We ran r2SCAN+D4 on trigonal CdCl2F4Hg2 (No. 164) and found that its magnetic moment is 0.00 μB/atom.
We ran r2SCAN+rVV10 on hexagonal CN4Si2Ta2 (No. 187) and found that its magnetic moment is 0.00 μB/atom.
When Ti5Al2C3 (R-3m) is calculated with r2SCAN meta-GGA, the magnetic moment is 0.00 μB/atom.
We ran r2SCAN meta-GGA on MoP2 (P-6m2) and found that its magnetic moment is 0.00 μB/atom.
We ran r2SCAN meta-GGA on monoclinic CuP2YZn (No. 10) and found that its magnetic moment is 0.00 μB/atom.
We ran r2SCAN+rVV10 on orthorhombic I2O2TaTl (No. 38) and found that its magnetic moment is 0.00 μB/atom.
We ran r2SCAN meta-GGA on hexagonal AlP2RbZn (No. 186) and found that its magnetic moment is 0.00 μB/atom.
We ran r2SCAN meta-GGA on trigonal AsPbTl (No. 164) and found that its magnetic moment is 0.00 μB/atom.